Calculated properties

According to rev-vdW-DF2, the band of the antisymmetric C-H stretch of CH3 bonded to Si (4 modes per cell) at the reacting site after the step O-H* + SiMe2(NMe2)2 → O-SiMe2(NMe2)* + HNMe2 on α-cristobalite SiO2(101) with 4.9 single silanols per nm² (1.6 nm² cell) (remark: the product may have lower forms) has a mean bond distance of the stretching bonds of 1.103 angstrom.
According to rev-vdW-DF2, the band of the Ge-H stretch of GeH bonded to Ge and two Si (one mode per cell) at the reacting site after the step H2O(g) → OH* + H* (at the two atoms of one dimer (bare Ge and bare Ge)) on (001) face of silicon (2×1 structure, rest of the surface covered with H) (2.4 nm² cell) (remark: the product may have lower forms) has a mean bond distance of the stretching bonds of 1.553 angstrom.
According to DFT-PBEsol, the band of the symmetric N-H stretch of weakly hydrogen-bonded NH2 bonded to Si (one mode per cell) at the reacting site after the step N-H* + SiMe3Cl → N-SiMe3* + HCl on β-Si3N4(0001) functionalized with NH2 at 6.0/nm² and NH at 6.0/nm² (1.5 nm² cell) (remark: the product may have lower forms) has a mean bond distance of the stretching bonds of 1.022 angstrom.